With PET-OMat-S (machine-learned potential), we obtain for BiSbSSeTe in Pm, No. 6 (remark: doubtful: it includes the strain energy of another functional's geometry) an energy of mixing from Sb2SSeTe and Bi2SSeTe in the P21/m structure of -1.038 meV/atom. With HSEsol, we obtain for a sulfur-for-selenium substitution (SSe) in La2AsSe in P4/mmm, No. 123 (on 1 of 8 sublattice sites) a density of states within about 0.4 eV of the Fermi level of 0.299 states/eV per atom. With PBEsol, we obtain for the (110) surface of CuTeSe in P213 (8.9 Å film) a density of states within about 0.2 eV of the Fermi level of 0.516 states/eV per atom. With PBEsol, we obtain for the (010) surface of NbScP in Pnma, No. 62 (10.6 Å thick film) a mean distance to the nearest neighbour of 2.568 Å, a distance between the film's outermost nuclei of 8.767 Å and a shortest distance between two atoms of 2.501 Å. Calculations on the (11-20) surface of AuLaO in R-3m, No. 166 (4.1 Å thick film) with HSE06 yield a calculated smallest direct gap of 1.758 eV. Calculations on ordered Ba0.5Sr0.5Cl2 in R-3m, No. 166 with PBEsol yield a static dielectric constant of 7.9. Calculations on Au substituting for Ag in La2AgCu3 in Fmmm (1 in 6) with PBEsol yield a density of states within about 0.4 eV of the Fermi level of 0.671 states/eV per atom. Calculations on the (110) surface of InSrP in P4/nmm, No. 129 (9.1 Å thick film) with HSE06 yield a work function of 3.89 eV.